Calculated properties

With PBE0-D3(BJ)//ωB97X-D3(BJ), we obtain for the gas-phase dissociative electron attachment e⁻ + AlCl2(hfac) → AlCl2 + hfac⁻ (hfac: hexafluoroacetylacetonato) (remark: not checked against measurements) a thermochemical threshold energy at 0 K of 1.77 eV. Calculations on gaseous BMe(PH3) (name: methyl(phosphine)boron) with PBE0-D3(BJ)//ωB97X-D3(BJ) (remark: not checked against measurements; a ground state's spin is unsure) yield a vertical ionization energy of 6.78 eV and an adiabatic electron affinity of 0.19 eV. Calculations on V_O defect in amorphous In-Ga-Zn oxide, In/Ga/Zn = 5/1/3 (simulation cell of 168 atoms, sample ID 5, Fermi level at the conduction band bottom, energies vs. ½O₂) with DFT-HSE06 (remark: a learned potential made the glass; not checked against measurements) yield a lowest formation energy plus long-range migration barrier (charge +2) of 2.81 eV. With harmonic transition-state theory on RPBE//rev-vdW-DF2, we obtain for the reaction Co(EtCp)* → Co* + (EtCp)* on Al/Co-terminated CoAl(110) (remark: may include the slab's own magnetism; DFT didn't follow the whole path) a log10 of the forward rate constant in s⁻¹ (200 °C) of -5.9, a log10 of the forward rate constant in s⁻¹ (300 °C) of -2.7 and a log10 of the forward rate constant in s⁻¹ (400 °C) of -0.5. With DFT-r2SCAN, we obtain for N_O in amorphous In-Ga-Zn-O (In:Ga:Zn = 3:1:2) (q = -1, nitride configuration, d(N–Ga) = 1.91 Å, d(N–In) = 2.04, 2.14, 2.18 Å) (remark: a learned potential made the glass) a highest harmonic wavenumber of the defect's atoms, with the host held of 720 cm-1 and a Bader charge of that N of -1.52 e. With r2SCAN+rVV10, we obtain for columnar-ordered Sc-substituted wurtzite AlN (Sc on 41.7% of cation sites, filled columns parallel to the c axis) (Al₂₈Sc₂₀N₄₈ supercell, zero stress) (remark: this method missed its lab check) an electromechanical coupling kt² of 27.6 %. With rev-vdW-DF2//r2SCAN+rVV10, we obtain for the ligand transfer F* + AlCl(CH3)2 → CH3* + AlFCl(CH3), which hands CH3 to a top Al atom (originally bonded to 2 O and 2 F) on amorphous Al2O3 with 7.2 F per nm² (1.11 nm² cell) (remark: r2SCAN+rVV10 missed its lab check on barriers; a higher saddle may lie on the way; one patch of a glass that a learned potential made; the surface is metastable, as it has a lower form) an activation barrier (from the adsorbed state) of 0.94 eV, a transition-state energy (relative to the separated reactants) of -0.77 eV, a reverse barrier (from the adsorbed products) of 0.47 eV and an overall barrier (largest rise from any state to a later one, desorption included) of 1.56 eV. With ωB97M-V//ωB97X-D3(BJ), we obtain for the gas-phase dissociative ionization e⁻ + GeH2(vinyl) → GeH2 + C2H3⁺ + 2 e⁻ (remark: not checked against measurements) a thermochemical threshold energy at 0 K of 10.94 eV. With HSE06 on r2SCAN geometries, we obtain for an In atom (bonded to 4 O; 2.48 Å from the defect) at interstitial H (charge +1; as a hydroxyl; nearest metals Zn at 2.4 Å, In at 2.5 Å, In at 2.7 Å, In at 2.7 Å and Zn at 3.6 Å) in a-InGaZnO₄ at a low density of 5.24 g/cm³ (remark: such values missed their lab check, which had only other elements; a learned potential made the glass) a quadrupole coupling C_Q of ¹¹⁵In of 303 MHz. With r2SCAN+rVV10, we obtain for the removal of one surface atom as Ti(g) on formerly bare TiN(100) after exchanging 2.8 N per nm² for Cl at 3 Cl per N (simulation cell with a 0.71 nm² cross-section parallel to the surface) (remark: not checked against measurements; a rebuilt layer, which a real surface needn't reach; an upper bound) a removal energy (at the easiest site found, with any ligands taken from the surface) of 6.79 eV. With transition-state theory on PBEsol with r2SCAN+rVV10's prefactor, we obtain for a single W adatom on clean Si(100)-p(2×2) with buckled dimers (remark: the same calculation in r2SCAN+rVV10 missed its lab check on barriers; it lies within the top layers, so is no ordinary adatom; assumes that the spin changes freely along the path) a rate per path of hopping in the easiest direction (25 °C) of 4.1e-31 s⁻¹, a rate per path of hopping in the easiest direction (100 °C) of 2.2e-22 s⁻¹, a rate per path of hopping in the easiest direction (250 °C) of 2e-12 s⁻¹ and a rate per path of hopping in the easiest direction (400 °C) of 6.6e-07 s⁻¹. With ωB97X-D3(BJ), we obtain for gaseous SnEt2⁻ (doublet, anion of: diethyltin) a Sn-C distance (center to ligand) of 2.243 Å and a C-Sn-C angle of 93 degrees. With ωB97M-V/SMD//B3LYP-D4, we obtain for the aqueous cleavage of the Si-H bond of SiH(SiH3)2-H (a cluster model of silicon) by water (helped by F⁻) (associative attack at 1 molar etchant, with 3 more water molecules included explicitly) (remark: this method missed its lab check) an electronic energy of the reactant complex relative to the separated reactants of -27.9 kJ/mol, an electronic energy of the first transition state relative to the separated reactants (Si-O forms and 2 H transfers) of 53.0 kJ/mol, an electronic energy of the intermediate relative to the separated reactants (adduct) of 38.9 kJ/mol, an electronic energy of the second transition state relative to the separated reactants (Si-H breaks and 2 H transfers) of 73.1 kJ/mol and an electronic energy of the product complex relative to the separated reactants of -53.6 kJ/mol. Calculations on the aqueous reaction in which the HO₂⁻ anion oxidizes the silicon–germanium bond of the SiGe model cluster SiH₃-GeH₃ (microsolvated by 3 additional H2O, c(etchant) = 1 mol/L, oxidation in multiple steps) with LC-ωPBE-D3(BJ)/SMD//B3LYP-D4 (remark: this method missed its lab check; the change with temperature is unreliable; ωB97M-V's barriers for Ge and SiGe are far above those from measured etch rates) yield a log10 of the Eyring rate per bond in s⁻¹ (80 °C, 1 mol/L of etchant) of 0.9. With rev-vdW-DF2, we obtain for the elementary step SiClI* → SiCl* + I* over the silicon-terminated (021) facet of C49-phase TiSi₂ (axis convention a < c < b) (remark: the saddle is mainly another motion than the bond's breaking) a Si-I distance in the transition state (breaking bond) of 2.73 Å, a magnitude of the transition state's imaginary frequency (rigid slab) of 40 cm-1, a net Bader charge on the adsorbate in the transition state of -0.33 e and a zero-point correction to the forward barrier of -0.02 eV. Calculations on gaseous NbCl3 (name: niobium trichloride) with binary-encounter-Bethe (BEB) theory on Hartree-Fock orbitals with an ωB97M-V threshold (remark: not checked against measurements; Hartree-Fock's electronic state may differ from DFT's) yield a peak total electron-impact ionization cross section of 13.2 Å² and an electron energy at the peak of the ionization cross section of 72 eV.